- Ru(0001) (clean surface), surface Ru atom (bonded to 9 Ru, and to Hf and Br of the adsorbate; level with the adsorbate-free surface's top heavy atom; one of 4 alike) beside intact adsorbed HfBr4, areal coverage of 0.99 per square nanometer: r²SCAN on r²SCAN+rVV10 geometries Bader atomic charge q(Ru) in the electronic ground state -0.17 e, Bader charge of Ru with the core hole (hole charge included) -0.42 e, highest minus lowest initial-state Ru 3d5/2 core-level shift (CLS) among like atoms 0.19 eV